DFT results

- the reaction hfac* → CF3C(O)CC(CF3)O* + H* on Ir(111), hfac: hexafluoroacetylacetonate: harmonic transition-state theory on rev-vdW-DF2 (remark: this method missed its lab check on barriers) log10 of the forward rate coefficient in s⁻¹ at 200 °C 7.6, log10 of the forward rate coefficient in s⁻¹ at 300 °C 8.6, log10 of the forward rate coefficient in s⁻¹ at 400 °C 9.4, log10 of the reverse rate constant in s⁻¹ at 300 °C, per site at unit coverages 6.3
- decomposition of chemisorbed or physisorbed Hf(NH2)Cl2 to surface-bound Hf(NH2)Cl and Cl on Hf/N-terminated HfN(100): harmonic transition-state theory on optB88-vdW//rev-vdW-DF2 (remark: the same calculation in rev-vdW-DF2 missed its lab check on barriers) log10 of the forward rate coefficient in s⁻¹ at 200 °C 9.7, log10 of the forward rate coefficient in s⁻¹ at 300 °C 10.2, log10 of the forward rate coefficient in s⁻¹ at 400 °C 10.6
- elementary step Ru(CH2C(CH)CH2)(ads) → Ru(ads) + CH2C(CH)CH2(ads) on the Ru(10-11) surface: harmonic transition-state theory on r2SCAN+rVV10//rev-vdW-DF2 (remark: the same calculation in rev-vdW-DF2 missed its lab check on barriers; the saddle is mainly another motion than the bond's breaking) log10 of the forward rate coefficient in s⁻¹ at 200 °C 3.9, log10 of the forward rate coefficient in s⁻¹ at 300 °C 5.5, log10 of the forward rate coefficient in s⁻¹ at 400 °C 6.7, log10 of the reverse rate constant in s⁻¹ at 300 °C, per site at unit coverages 5.9
- the reaction N2H4* → NH2NH* + H* on Mo(110): harmonic transition-state theory on rev-vdW-DF2 (remark: this method missed its lab check on barriers) log10 of the forward rate coefficient in s⁻¹ at 200 °C 8.2, log10 of the forward rate coefficient in s⁻¹ at 300 °C 9.0, log10 of the forward rate coefficient in s⁻¹ at 400 °C 9.6, log10 of the reverse rate constant in s⁻¹ at 300 °C, per site at unit coverages -2.6, log10 of the probability of reaction per surface impingement from the gas at 300 °C 0.0
- CH3CNC(ads) → CH2CNC(ads) + H(ads) on the Rh(111) surface: harmonic transition-state theory on rev-vdW-DF2 (remark: this method missed its lab check on barriers) log10 of the forward rate coefficient in s⁻¹ at 200 °C 7.1, log10 of the forward rate coefficient in s⁻¹ at 300 °C 7.9, log10 of the forward rate coefficient in s⁻¹ at 400 °C 8.5, log10 of the reverse rate constant in s⁻¹ at 300 °C, per site at unit coverages 7.7
- the reaction Ru(cyclo[C(CHCH3)CHCHCHCH])(EtCp)* → Ru(EtCp)* + cyclo[C(CHCH3)CHCHCHCH]* on Al-terminated RuAl(100): harmonic transition-state theory on RPBE//rev-vdW-DF2 (remark: a bond is so stretched that an adsorbate may be little more than its pieces) log10 of the forward rate coefficient in s⁻¹ at 200 °C 12.4, log10 of the forward rate coefficient in s⁻¹ at 300 °C 12.4, log10 of the forward rate coefficient in s⁻¹ at 400 °C 12.5
- the reaction Al(C2H5)(acac)* → Al(acac)* + C2H5* on Al-terminated θ-CuAl2(001), acac: acetylacetonate: harmonic transition-state theory on RPBE//rev-vdW-DF2 log10 of the forward rate coefficient in s⁻¹ at 200 °C 1.3, log10 of the forward rate coefficient in s⁻¹ at 300 °C 3.3, log10 of the forward rate coefficient in s⁻¹ at 400 °C 4.8
- *CH3NH → *CH3 + *NH on the Si-terminated (112) facet of tetragonal-phase WSi2: harmonic transition-state theory on optB88-vdW//rev-vdW-DF2 (remark: the same calculation in rev-vdW-DF2 missed its lab check on barriers; the surface itself rearranges) log10 of the forward rate coefficient in s⁻¹ at 200 °C -11.7, log10 of the forward rate coefficient in s⁻¹ at 300 °C -7.5, log10 of the forward rate coefficient in s⁻¹ at 400 °C -4.5, log10 of the reverse rate constant in s⁻¹ at 300 °C, per site at unit coverages -14.2
- elementary step C2H5* → CH3* + CH2* on NiSi(111) with mixed Ni/Si termination: harmonic transition-state theory on optB88-vdW//rev-vdW-DF2 (remark: the same calculation in rev-vdW-DF2 missed its lab check on barriers) log10 of the forward rate coefficient in s⁻¹ at 200 °C -11.2, log10 of the forward rate coefficient in s⁻¹ at 300 °C -7.0, log10 of the forward rate coefficient in s⁻¹ at 400 °C -4.1, log10 of the reverse rate constant in s⁻¹ at 300 °C, per site at unit coverages -10.3
- decomposition of chemisorbed or physisorbed CH3NC(CH3)NCH2 to surface-bound CH3NC(CH3)NCH and H on Al/Co-terminated CoAl(110): harmonic transition-state theory on rev-vdW-DF2 (remark: this method missed its lab check on barriers) log10 of the forward rate coefficient in s⁻¹ at 200 °C 13.0, log10 of the forward rate coefficient in s⁻¹ at 300 °C 13.1, log10 of the forward rate coefficient in s⁻¹ at 400 °C 13.1, log10 of the reverse rate constant in s⁻¹ at 300 °C, per site at unit coverages 7.0, log10 of the probability of reaction per surface impingement from the gas at 300 °C 0.0
- decomposition of chemisorbed or physisorbed AlCl3I to surface-bound AlCl2I and Cl on Al/Sc-terminated Al3Sc(111): harmonic transition-state theory on optB88-vdW//rev-vdW-DF2 (remark: the same calculation in rev-vdW-DF2 missed its lab check on barriers) log10 of the forward rate coefficient in s⁻¹ at 200 °C 10.0, log10 of the forward rate coefficient in s⁻¹ at 300 °C 10.4, log10 of the forward rate coefficient in s⁻¹ at 400 °C 10.7, log10 of the reverse rate constant in s⁻¹ at 300 °C, per site at unit coverages 4.0
- AlH3(ads) → AlH2(ads) + H(ads) on the W(110) surface: harmonic transition-state theory on optB88-vdW//rev-vdW-DF2 (remark: the same calculation in rev-vdW-DF2 missed its lab check on barriers) log10 of the forward rate coefficient in s⁻¹ at 200 °C 12.6, log10 of the forward rate coefficient in s⁻¹ at 300 °C 12.6, log10 of the forward rate coefficient in s⁻¹ at 400 °C 12.7, log10 of the reverse rate constant in s⁻¹ at 300 °C, per site at unit coverages 11.4, log10 of the probability of reaction per surface impingement from the gas at 300 °C 0.0
- surface reaction SiH2N(CH3)2_ads → N(CH3)2_ads + SiH2_ads on CoSi2(111), Si termination: harmonic transition-state theory on optB88-vdW//rev-vdW-DF2 (remark: the same calculation in rev-vdW-DF2 missed its lab check on barriers) log10 of the forward rate coefficient in s⁻¹ at 200 °C 6.0, log10 of the forward rate coefficient in s⁻¹ at 300 °C 7.3, log10 of the forward rate coefficient in s⁻¹ at 400 °C 8.2, log10 of the reverse rate constant in s⁻¹ at 300 °C, per site at unit coverages 9.9
- reaction CCHC* → CHC* + C* on Si-terminated HfSi(210) (axes b < c < a): harmonic transition-state theory on rev-vdW-DF2 (remark: this method missed its lab check on barriers) log10 of the forward rate coefficient in s⁻¹ at 200 °C -7.5, log10 of the forward rate coefficient in s⁻¹ at 300 °C -3.9, log10 of the forward rate coefficient in s⁻¹ at 400 °C -1.3
- elementary step CHNH2* → NH2* + CH* on Ni-terminated δ-phase Ni2Si(100) (b < a < c setting): harmonic transition-state theory on optB88-vdW//rev-vdW-DF2 (remark: the same calculation in rev-vdW-DF2 missed its lab check on barriers) log10 of the forward rate coefficient in s⁻¹ at 200 °C -0.5, log10 of the forward rate coefficient in s⁻¹ at 300 °C 1.9, log10 of the forward rate coefficient in s⁻¹ at 400 °C 3.7, log10 of the reverse rate constant in s⁻¹ at 300 °C, per site at unit coverages -1.4
- Mo(NH2)(OH)* decomposition to Mo(NH)(OH)* + H* over Mo/N-terminated β-Mo2N(001): harmonic transition-state theory on optB88-vdW//rev-vdW-DF2 (remark: the same calculation in rev-vdW-DF2 missed its lab check on barriers; the program warned about an electronic state) log10 of the forward rate coefficient in s⁻¹ at 200 °C 2.3, log10 of the forward rate coefficient in s⁻¹ at 300 °C 4.3, log10 of the forward rate coefficient in s⁻¹ at 400 °C 5.6, log10 of the reverse rate constant in s⁻¹ at 300 °C, per site at unit coverages 1.4
- reaction AlF* → Al* + F* on the Al/Ir-terminated IrAl(110) surface: harmonic transition-state theory on rev-vdW-DF2 (remark: this method missed its lab check on barriers) log10 of the forward rate coefficient in s⁻¹ at 200 °C -6.2, log10 of the forward rate coefficient in s⁻¹ at 300 °C -3.0, log10 of the forward rate coefficient in s⁻¹ at 400 °C -0.7, log10 of the reverse rate constant in s⁻¹ at 300 °C, per site at unit coverages 11.1, log10 of the probability of reaction per surface impingement from the gas at 300 °C 0.0
- dissociation of cyclic CH(SiH2)CHCHCHCH* into (Cp)* + SiH2* on Co/Si-terminated CoSi(100): harmonic transition-state theory on optB88-vdW//rev-vdW-DF2 (remark: the same calculation in rev-vdW-DF2 missed its lab check on barriers) log10 of the forward rate coefficient in s⁻¹ at 200 °C 5.7, log10 of the forward rate coefficient in s⁻¹ at 300 °C 7.1, log10 of the forward rate coefficient in s⁻¹ at 400 °C 8.1, log10 of the reverse rate constant in s⁻¹ at 300 °C, per site at unit coverages 8.9
- CH3CH(CH3)OH(ads) → CH3C(CH3)OH(ads) + H(ads) on the Ni(111) surface: harmonic transition-state theory on optB88-vdW//rev-vdW-DF2 (remark: the same calculation in rev-vdW-DF2 missed its lab check on barriers) log10 of the forward rate coefficient in s⁻¹ at 200 °C 4.4, log10 of the forward rate coefficient in s⁻¹ at 300 °C 5.9, log10 of the forward rate coefficient in s⁻¹ at 400 °C 7.0, log10 of the reverse rate constant in s⁻¹ at 300 °C, per site at unit coverages 7.5, log10 of the probability of reaction per surface impingement from the gas at 300 °C -4.0
- CH3NH(ads) → CH3N(ads) + H(ads) on hexagonal MoSi2(10-11) (Si termination): harmonic transition-state theory on RPBE//rev-vdW-DF2 log10 of the forward rate coefficient in s⁻¹ at 200 °C 1.8, log10 of the forward rate coefficient in s⁻¹ at 300 °C 3.9, log10 of the forward rate coefficient in s⁻¹ at 400 °C 5.3, log10 of the reverse rate constant in s⁻¹ at 300 °C, per site at unit coverages 4.1
- reaction Ta((CH3)3CN)(N(CH3)2)3(NH)* → Ta((CH3)3CN)(HN(CH3)2)(N(CH3)2)2N* on N-terminated ε-TaN(10-11): harmonic transition-state theory on optB88-vdW//rev-vdW-DF2 (remark: the same calculation in rev-vdW-DF2 missed its lab check on barriers) log10 of the forward rate coefficient in s⁻¹ at 200 °C 0.1, log10 of the forward rate coefficient in s⁻¹ at 300 °C 2.2, log10 of the forward rate coefficient in s⁻¹ at 400 °C 3.7, log10(k_−1/s⁻¹), reverse step, T = 300 °C 2.8
- SiF3I(ads) → SiF2I(ads) + F(ads) on Si-terminated TaSi2(10-12): harmonic transition-state theory on r2SCAN+rVV10//rev-vdW-DF2 (remark: the same calculation in rev-vdW-DF2 missed its lab check on barriers; a lower path, on which other bonds change too, may exist) log10 of the forward rate coefficient in s⁻¹ at 200 °C 3.6, log10 of the forward rate coefficient in s⁻¹ at 300 °C 5.1, log10 of the forward rate coefficient in s⁻¹ at 400 °C 6.2, log10 of the reverse rate constant in s⁻¹ at 300 °C, per site at unit coverages 0.5, log10 of the probability of reaction per surface impingement from the gas at 300 °C -8.2
- RuCl2(CO)3* + SiI3* → RuCl(CO)3* + SiClI3* on Ru/Si-terminated RuSi(110) (CsCl-type): harmonic transition-state theory on optB88-vdW//rev-vdW-DF2 (remark: the same calculation in rev-vdW-DF2 missed its lab check on barriers; further bonds break past the saddle) log10 k_fwd (s⁻¹ per site, unit coverages) at 200 °C 2.4, log10 k_fwd (s⁻¹ per site, unit coverages) at 300 °C 4.4, log10 k_fwd (s⁻¹ per site, unit coverages) at 400 °C 5.7, log10 of the reverse rate constant in s⁻¹ at 300 °C, per site at unit coverages 13.1
- the reaction CH3C(O)CHC(O)CH2O* + O* → CH3C(O)CHC(O)CHO* + OH* on Cu(111): harmonic transition-state theory on RPBE//rev-vdW-DF2 log10 k_fwd (s⁻¹ per site, unit coverages) at 200 °C 7.0, log10 k_fwd (s⁻¹ per site, unit coverages) at 300 °C 8.1, log10 k_fwd (s⁻¹ per site, unit coverages) at 400 °C 8.8, log10 of the reverse rate constant in s⁻¹ at 300 °C, per site at unit coverages 6.9